First-principles data

With r²SCAN, we obtain for molybdenum at the chromium position (Mo_Cr) in Ta3CrC4 (P4/mmm, tetragonal) (sublattice concentration 1/4) (remark: doubtful) a density of states within about 0.4 eV of the Fermi energy of 0.330 states/eV per atom, a spin polarisation near the Fermi level of 12.44 %, a total magnetic moment per cell of 6.702 μB and a maximum spin magnetic moment on a single atom of 2.566 μB.